Formula, Symmetry, System, Theory, Result, experiment
15R-SiC, R3m, +1% uniaxial strain parallel to [0001], GFN1-xTB (tight binding), "theoretical direct gap Eg,dir 3.096 eV", "unstrained SiC (cubic, F-43m): smallest direct gap = 6.0 eV (300 K)"
MnCuCd2, P4/mmm, -2.4% biaxial strain in the (001) plane, GGA-PBE, a 3.021 Å; lattice parameter c 7.525 Å; ρ 8.300 g/cm3; mean NN distance 2.819 Å; min. Mn–1NN distance 2.904 Å; distance from manganese to the furthest atom in its first coordination sphere 3.021 Å, -